Calculated properties

DFT-r2SCAN run on WC [P-6m2], WC-type structure, in shear on (0001) along [1-100], other stresses relaxed finished: distance between the W-C neighbours that the load stretches most (at 14% shear strain) = 2.434 Å, distance between the W-C neighbours that the load stretches most (at 15.6% shear strain) = 2.483 Å, distance between the W-C neighbours that the load stretches most (at 17.5% shear strain) = 2.551 Å, distance between the W-C neighbours that the load stretches most (at 21% shear strain) = 2.670 Å